Computed values

Compound & Space group & System & Method & Remark & Result \\
\hline
orthorhombic Hf0.5Zr0.5O2 MIM structure with W(001) electrodes & - & W atom (bonded to 9 W at 2.58 to 3.44 Å and 1 Zr at 3.10 Å; in the electrode's outer plane that the polarization points away from) in a stack & r2SCAN meta-GGA & one small model of the interface & Bader charge of W (ground state) -0.36 e \\
breakdown of CCHCHCHC already adsorbed on ruthenium (0001) into CHCHCHC* and adsorbed C & - & - & rev-vdW-DF2 & this method missed its lab check & activation barrier from the adsorbed reactant 1.68 eV \\
N-terminated rock-salt TiN(111) / C54 TiSi2(001) junction & - & bottom first and top last, 7:3 matched surface cells, strain ε_max = 2.3%, close-packed directions offset by 18° from each crystal to the one above, unit cell with a shortest and c longest & r²SCAN + Landauer transport & this method missed its lab check on sharp joins of pure metals; an idealized interface; it has moments that may be an artifact; a lower structure may exist & specific resistance 2.59 fΩ m²; mean electron reflection probability (incident from the lower TiN) 80.6 %; mean electron reflection probability (incident from the upper TiSi2) 53.1 %; Landauer conductance per area 0.2580 ×10¹⁵ S/m² \\
rock salt Al0.75Sc0.25N with Si on 18.8% of the cation sites and compensating vacancies on 6.25% of the cation sites & - & stress-free, one quasi-random Al24Sc12Si9N48 cell & r²SCAN+rVV10 & the same calculation in HSE06 missed its lab check & calculated band gap (counting any defect levels) 1.57 eV \\
interstitial H near the interface of SiO2 on the polar faces of 4H-SiC (model 3) & - & 5.0 Å into the 4H-SiC from interface 1, the Si face, (0001), of 4H-SiC against SiO2, bonded to 1 C + 1 Si at charge +1, bonded to 4 Si at charge -1, Fermi level at the VBM of 4H-SiC, against H2 molecules & HSE06 hybrid DFT & one site in one model; not checked against measurements & formation energy (charge +1) 0.45 eV; formation energy (charge 0) 3.01 eV \\
gas-phase protolysis Ir(acac)3 + HCl → Ir(acac)2Cl + Hacac & - & Hacac: acetylacetone (enol), acac: acetylacetonate & transition-state theory with Eckart tunneling on PW6B95-D3(BJ)//ωB97X-D3(BJ) & the same calculation in ωB97M-V missed its lab check on rates & log10 of the rate constant in cm³ molecule⁻¹ s⁻¹ (100 °C, high-pressure limit) -29.0; log10 of the rate constant in cm³ molecule⁻¹ s⁻¹ (200 °C, high-pressure limit) -25.6; log10 of the rate constant in cm³ molecule⁻¹ s⁻¹ (300 °C, high-pressure limit) -23.3; log10 of the rate constant in cm³ molecule⁻¹ s⁻¹ (400 °C, high-pressure limit) -21.7 \\
amorphous gallium-zinc oxide (5:1 Ga:Zn) & - & O atom (bonded to 3 Ga; 3.70 Å from the defect) at interstitial H (charge +1; as a hydroxyl; nearest metals Ga at 2.5 Å, Ga at 2.5 Å, Zn at 2.5 Å, Zn at 2.5 Å and Ga at 2.6 Å) & r2SCAN meta-GGA & not checked against measurements; a learned potential made the glass; includes a lasting rearrangement of the glass; without the cell's charged background, about 0.2 eV higher per unit of positive charge; with the core hole its sign may differ & initial-state O 1s binding-energy shift (relative to its element's mean in the defect-free film) 0.16 eV; initial-state O 1s binding-energy shift (relative to the same atom without the defect) 0.04 eV \\
4H-silicon carbide & - & N–vacancy pair moving on the Si sublattice, path: the lowest for long-range travel within one plane, charge -2 & r2SCAN meta-GGA & the supercell may bias an open shell's anisotropy; not checked against measurements & slope of the migration barrier with tensile biaxial strain in the (001) plane 25 meV/%; slope of the migration barrier with tensile strain under uniaxial stress along [100] (minimum over orientations) -87 meV/%; slope of the migration barrier with tensile strain under uniaxial stress along [100] (maximum over orientations) 137 meV/% \\
a-InGaZnO (In:Ga:Zn = 4:1:1) & - & O atom (bonded to 2 In and 1 Ga; to 3 In and 1 Ga without the defect; 3.48 Å from the defect) at an O vacancy (charge +2; the missing O was bonded to 2 In and 2 Zn; nearest metals In at 2.0 Å, Zn at 2.4 Å, In at 2.7 Å, Zn at 2.8 Å and In at 3.4 Å) & r2SCAN meta-GGA & not checked against measurements; a learned potential made the glass; includes a lasting rearrangement of the glass; without the cell's charged background, about 0.2 eV higher per unit of positive charge; with the core hole its sign may differ & initial-state O 1s binding-energy shift (relative to its element's mean in the defect-free film) -0.43 eV; initial-state O 1s binding-energy shift (relative to the same atom without the defect) -0.76 eV \\
cubic W (tungsten) & Im-3m, no. 229 & interstitial Cl (Cl_i) diffusion & RPBE on rescaled r²SCAN geometries & not checked against measurements & migration barrier for diffusion in three dimensions (without zero-point energy) 0.18 eV; migration barrier for diffusion in three dimensions (with zero-point energy from r2SCAN) 0.16 eV \\
CH3CHCHC adsorbed on Ir(211) & - & - & rev-vdW-DF2 & - & shortest bond from adsorbate C to surface Ir 2.03 Å; longest C-C bond length within the adsorbate 1.51 Å; C-H bond length within the adsorbate 1.10 Å \\
a-InGaZnO4 obtained at a quenching rate of 270 K ps⁻¹ & - & Zn atom (neighbours O at 1.93, 1.93, 1.96 and 2.12 Å; nearest metal In at 2.86 Å), pristine, quenched model 6 & LAK ΔSCF on r²SCAN geometries & not checked against measurements; a learned potential made the glass & core-level Zn 2p binding-energy shift (relative to its element's mean in the defect-free film) -0.23 eV \\
gas-phase reaction TiH2 → TiH + H & - & - & ωB97M(2)//PBE0-D3(BJ) & not checked against measurements & bond dissociation enthalpy at 298 K 264.9 kJ/mol \\
a shorted capacitor of tetragonal (P4mm) PbTiO3 (001) between TiN(001) electrodes & - & 16 cation planes thick, ending in TiO2 below and PbO above, rock-salt TiN strained to fit the film, abrupt single-domain model, polarized away from the top interface, planes counted from the interface that the polarization points away from & r²SCAN+rVV10 & not checked against measurements; the electrode is strained by up to 8.1% & out-of-plane polar cation-anion offset in cation plane 7 0.44 Å; out-of-plane polar cation-anion offset in cation plane 8 0.32 Å; out-of-plane polar cation-anion offset in cation plane 9 0.41 Å; out-of-plane polar cation-anion offset in cation plane 10 0.30 Å; out-of-plane polar cation-anion offset in cation plane 11 0.38 Å; out-of-plane polar cation-anion offset in cation plane 12 0.27 Å \\
β-Si3N4 & P63/m & Ta on Si's site, charge +1, no free-carrier scattering, 1e20 defects/cm³, averaged over directions & HSE06 (partly with r²SCAN force constants) + T-matrix and Boltzmann transport & the same calculation in r2SCAN missed its lab check on dopants that give free carriers; this method makes the pure crystal's conductivity far too high & lattice thermal conductivity at 300 K (with only the defect's mass change) 68.7 W/(m K) \\
the aqueous equilibrium [VOF3(H2O)2] ⇌ [VOF3(OH)(H2O)]⁻ + H⁺ & - & - & ωB97M-V/SMD//B3LYP-D4 with no outer waters and a literature proton hydration energy & this method missed its lab check; the method's mean absolute error on like measurements is 4.1 log units & pKa at 25 °C -1.0; standard Gibbs energy of reaction at 25 °C -5.6 kJ/mol \\
bare Ru(0001) versus α-cristobalite SiO2(101) with 4.9 Si-H per nm² & - & initial uptake of tricarbonyl(trimethylenemethane)ruthenium after the inhibitor aniline (100 Pa; a full layer wherever it stays), partial pressure of the precursor: 10 Pa & transition-state theory on rev-vdW-DF2//r²SCAN+rVV10 (no better than guessing on published processes) & this method missed its lab check on sticking probabilities; first steps on ideal surfaces, not a film's selectivity; this approach missed its lab check on selectivity; uptake on H-terminated cristobalite may be too high; uptake on Ru(0001) may be too high & log10 of the uptake rate on Ru(0001) over that on H-terminated cristobalite (150 °C) 22.6; log10 of the uptake rate on Ru(0001) over that on H-terminated cristobalite (250 °C) 18.9; log10 of the uptake rate on Ru(0001) over that on H-terminated cristobalite (350 °C) 16.3 \\
SiCl3CH3 adsorbed on Si-terminated CoSi2(111) & - & - & optB88-vdW//rev-vdW-DF2 & the same calculation in rev-vdW-DF2 missed its lab check & adsorption energy (negative if bound) -0.52 eV; formation energy (against CH4(g), SiH4(g), HCl(g) and H2(g)) -2.98 eV \\
complexation equilibrium [Cd(H2O)7]²⁺ + C2H3O2⁻ ⇌ [Cd(C2H3O2)(H2O)6]⁺ + H2O in water & - & ligand, in any protonation state: acetate & r²SCAN-D4/SMD//B3LYP-D4 with no outer waters & the same calculation in ωB97M-V/SMD missed its lab check; the method's mean absolute error on like measurements is 8.8 log units & log10 of the binding constant at 25 °C 5.6 \\
HfO2 in the polar orthorhombic Pca2_1 structure with La replacing 6.25% of the cations and O vacancies on 1.56% (compensating) and 3.12% (uncompensated) of the O sites & - & zero external stress, one Hf30La2O61 SQS supercell, one domain, index 1 for the long axis and 3 for the polar axis, pointing along P relative to fluorite & r2SCAN meta-GGA & not checked against measurements & piezoelectric constant d33 -2.5 pm/V; piezoelectric constant d31 -3.6 pm/V; piezoelectric constant d32 -1.9 pm/V; piezoelectric constant d15 -3.5 pm/V; piezoelectric constant d24 6.4 pm/V; piezoelectric constant d33,f of a clamped film (along c) -4.11 pm/V \\
sapphire (alumina) & - & O self-interstitial paired with the O self-interstitial, charge -1, spin 1/2, about C1 symmetry, nucleus: O with 4 Al at 1.83 to 1.99 Å, 2.29 Å from the atom with the most spin & r²SCAN on HSE06 geometries & this charge is never the stable one & quadrupole coupling eQVzz/h of ¹⁷O 2.41 MHz; net spin on the atom (in its Voronoi cell) 0.018 electrons \\
Si0.5Ge0.5(100), with OH on each dimer's Si and H on its Ge, on alternate sides of the row & - & O atom (in C2H4O2; bonded to C, and to Si of the surface) of reacted acetic acid (inserted into a surface Ge-Si bond), coverage 0.82 per nm² & PBEsol ΔSCF on r²SCAN+rVV10 geometries & not checked against measurements; one random arrangement of the alloy; other products may be lower & core-level O 1s binding-energy shift (relative to O bonded to C in gaseous AcOH) -1.93 eV \\
CH3NH2* → CH3NH* + H* on the Al-terminated Al3Ti(110) surface & - & - & r²SCAN+rVV10//rev-vdW-DF2 & the same calculation in rev-vdW-DF2 missed its lab check & activation barrier from the adsorbed reactant 1.31 eV; energy of the transition state relative to the gas-phase reactant 0.17 eV \\
bare (100) face of MgO & - & C atom (bonded to H and 2 C; one of 5 alike) of intact adsorbed aniline, adsorbate coverage of 0.71 per nm² & PBEsol ΔSCF on r²SCAN+rVV10 geometries & not checked against measurements & core-level C 1s binding-energy shift (relative to C bonded to H and 2 C in gaseous aniline, 1.39 and 1.40 Å from its heavy neighbours) -0.31 eV \\